Simulation summary

Task: estimate the harmonic transition-state theory on RPBE//rev-vdW-DF2 result for the reaction CH2CCH2* + O* → CH2CCH* + OH* on Mo(321).
Answer: log10(k$_f$/s⁻¹) at 200 °C, per site at unit coverages 2.3, log10(k$_f$/s⁻¹) at 300 °C, per site at unit coverages 4.2, log10(k$_f$/s⁻¹) at 400 °C, per site at unit coverages 5.5 and log10 of the backward rate constant in site⁻¹ s⁻¹ at 300 °C and unit coverages 2.7

Task: estimate the harmonic transition-state theory on r²SCAN+rVV10//rev-vdW-DF2 result for the surface reaction (CH$_3$)$_3$CNH$_2$_ads → CH$_3$C(CH$_2$)(CH$_3$)NH$_2$_ads + H_ads on single-crystal Ru(0001) (remark: the same calculation in rev-vdW-DF2 missed its lab check on barriers).
Answer: log10(k$_f$/s⁻¹) at 200 °C 7.9, log10(k$_f$/s⁻¹) at 300 °C 8.7, log10(k$_f$/s⁻¹) at 400 °C 9.3, log10 of the backward rate constant in site⁻¹ s⁻¹ at 300 °C and unit coverages 4.9 and log10 γ at 300 °C, γ = reaction probability per gas-surface collision 0.0

Task: estimate the harmonic transition-state theory on RPBE//rev-vdW-DF2 result for the elementary step CCHCO* + * → CHC* + CO* on Rh(111).
Answer: log10(k$_f$/s⁻¹) at 200 °C 10.3, log10(k$_f$/s⁻¹) at 300 °C 11.0, log10(k$_f$/s⁻¹) at 400 °C 11.6 and log10 of the backward rate constant in site⁻¹ s⁻¹ at 300 °C and unit coverages 3.1